DFT results

With DFT (PBEsol), we obtain for ZrO2 (polar orthorhombic Pca2₁) doped with Be on 3.12% of the cation sublattice and charge-balanced by vacancies on 1.56% of O sites ((001) thin film, in-plane biaxial strain -2%, one Zr31BeO63 quasirandom supercell, homogeneous ferroelectric switching along the polar/spacer layer-exchange path) (remark: the same calculation in r2SCAN+rVV10 missed its lab check; real films switch at far lower fields) an ideal coercive field from the steepest point of the switching energy profile, forward of 6.7 MV/cm and an ideal coercive field from the steepest point of the switching energy profile, backward of 8.2 MV/cm. Calculations on wurtzite AlN with 12.5% In and 12.5% La on the cation sublattice (no applied stress, one quasirandom Al36In6La6N48 supercell, single-domain homogeneous reversal by way of the h-BN-type structure) with r2SCAN meta-GGA (remark: the same calculation in r2SCAN+rVV10 missed its lab check; real films switch at far lower fields) yield an ideal coercive field from the steepest point of the switching energy profile, forward of 32.6 MV/cm and an ideal coercive field from the steepest point of the switching energy profile, backward of 31.1 MV/cm. With DFT (PBEsol), we obtain for polar Pca2₁ ZrO2 with cation-site fractions of 6.25% Sc and 3.12% Mo (zero external stress, one special quasi-random Zr29Sc2MoO64 cell, domain-wall-free switching with interchange of the spacer and polar layers) (remark: the same calculation in r2SCAN+rVV10 missed its lab check; another path to the same state is lower; real films switch at far lower fields) an ideal coercive field from the steepest point of the switching energy profile, forward of 14.3 MV/cm and an ideal coercive field from the steepest point of the switching energy profile, backward of 12.7 MV/cm. With DFT (PBEsol), we obtain for wurtzite AlN with 16.7% Zn and 16.7% Si on the cation sublattice (biaxially strained (+2%) (0001) film, single Al32Zn8Si8N48 SQS, coherent polarization reversal through the layered hexagonal phase) (remark: the same calculation in r2SCAN+rVV10 missed its lab check; real films switch at far lower fields) an ideal coercive field from the steepest point of the switching energy profile, forward of 31.7 MV/cm and an ideal coercive field from the steepest point of the switching energy profile, backward of 31.6 MV/cm. Calculations on wurtzite ZnO with 8.33% Na and 8.33% In on the cation sublattice (no applied stress, one quasirandom Zn40Na4In4O48 supercell, single-domain homogeneous reversal by way of the h-BN-type structure) with DFT-LDA (remark: the same calculation in r2SCAN+rVV10 missed its lab check; real films switch at far lower fields) yield an ideal coercive field from the steepest point of the switching energy profile, forward of 13.1 MV/cm and an ideal coercive field from the steepest point of the switching energy profile, backward of 11.1 MV/cm. With DFT (PBEsol), we obtain for polar orthorhombic (Pca21) Hf0.5Zr0.5O2 with Sr on 6.25% of the cation sites and compensating vacancies on 3.12% of the O sites ((111) film at -2% biaxial strain, one quasi-random Hf15Zr15Sr2O62 cell, uniform polarization reversal with the polar and spacer layers swapping roles) (remark: the same calculation in r2SCAN+rVV10 missed its lab check; real films switch at far lower fields) an ideal coercive field from the steepest point of the switching energy profile, forward of 7.0 MV/cm and an ideal coercive field from the steepest point of the switching energy profile, backward of 1.5 MV/cm. Calculations on P-doped wurtzite Al0.67Sc0.33N (4.17% anion substitution) (no applied stress, one quasirandom Al32Sc16P2N46 supercell, single-domain homogeneous reversal by way of the h-BN-type structure) with r2SCAN+rVV10 (remark: this method missed its lab check; real films switch at far lower fields) yield an ideal coercive field from the steepest point of the switching energy profile, forward of 26.7 MV/cm and an ideal coercive field from the steepest point of the switching energy profile, backward of 27.8 MV/cm. Calculations on polar orthorhombic (Pca21) Hf0.5Zr0.5O2 with Sc on 3.12% of the cation sites and P on 3.12% of the cation sites (stress-free, one quasi-random Hf15Zr15ScPO64 cell, uniform polarization reversal with oxygen crossing the cation planes, through Pbcm) with DFT-LDA (remark: the same calculation in r2SCAN+rVV10 missed its lab check; real films switch at far lower fields) yield an ideal coercive field from the steepest point of the switching energy profile, forward of 32.5 MV/cm and an ideal coercive field from the steepest point of the switching energy profile, backward of 33.3 MV/cm. With DFT-LDA, we obtain for wurtzite AlN with Zn on 8.33% of the cation sites and Ge on 8.33% of the cation sites (stress-free, one quasi-random Al40Zn4Ge4N48 cell, uniform polarization reversal through the layered hexagonal structure) (remark: the same calculation in r2SCAN+rVV10 missed its lab check; real films switch at far lower fields) an ideal coercive field from the steepest point of the switching energy profile, forward of 30.0 MV/cm and an ideal coercive field from the steepest point of the switching energy profile, backward of 30.5 MV/cm. With r2SCAN+rVV10, we obtain for ZrO2 (polar orthorhombic Pca2₁) doped with La on 6.25% of the cation sublattice and charge-balanced by vacancies on 1.56% of O sites ((111) thin film, in-plane biaxial strain -1%, one Zr30La2O63 quasirandom supercell, homogeneous ferroelectric switching with the path passing through the tetragonal polymorph) (remark: this method missed its lab check; real films switch at far lower fields) an ideal coercive field from the steepest point of the switching energy profile, forward of 8.7 MV/cm and an ideal coercive field from the steepest point of the switching energy profile, backward of 2.8 MV/cm. With DFT (PBEsol), we obtain for polar orthorhombic (Pca21) HfO2 with Gd on 6.25% of the cation sites and compensating vacancies on 1.56% of the O sites ((001) film at -3% biaxial strain, one quasi-random Hf30Gd2O63 cell, uniform polarization reversal with the polar and spacer layers swapping roles) (remark: the same calculation in r2SCAN+rVV10 missed its lab check; real films switch at far lower fields) an ideal coercive field from the steepest point of the switching energy profile, forward of 14.2 MV/cm and an ideal coercive field from the steepest point of the switching energy profile, backward of 9.4 MV/cm. Calculations on HfO2 (polar orthorhombic Pca2₁) doped with Gd on 12.5% of the cation sublattice and charge-balanced by vacancies on 3.12% of O sites ((001) thin film, in-plane biaxial strain 0%, one Hf28Gd4O62 quasirandom supercell, homogeneous ferroelectric switching with the path passing through the tetragonal polymorph) with r2SCAN meta-GGA (remark: the same calculation in r2SCAN+rVV10 missed its lab check; real films switch at far lower fields) yield an ideal coercive field from the steepest point of the switching energy profile, forward of 10.8 MV/cm and an ideal coercive field from the steepest point of the switching energy profile, backward of 2.5 MV/cm.